Computed values

a mean-field microkinetic model on RPBE//rev-vdW-DF2 (worse than guessing on published processes) run on thermal ALD of WSi2 on Si-terminated tetragonal WSi2(112) from WO2Cl2, then SiCl4, then H2, doses: 10 Pa for 2 s then 100 Pa for 10 s then 100 Pa for 10 s, with 5 s purges (remark: this model missed its lab check; some by-products' volatility is assumed; saturation is unsure, as dense layers rebuild the surface; no growth of WSi2, with solid SiO2 favoured; that may be false, as this functional puts deposition too far uphill; not yet steady) finished: net Si growth per cycle (100 °C) = 0.00 atoms/nm², net W growth per cycle (100 °C) = 0.0090 atoms/nm²